Simulation summary

| Compound | Symmetry | System | Method | Remark | Result |
|---|---|---|---|---|---|
| Mo8W | I4/mmm, no. 139 | neutral Mo vacancy defect (Vac_Mo) (next to 8 Mo), 27-atom cell | GGA-PBEsol | doubtful | DOS within ~0.4 eV of E_F 0.675 states/eV per atom |
| Ba2SrS3 | Immm | (010) surface, 9.3 Å film | r2SCAN meta-GGA | - | calculated energy band gap 2.67 eV |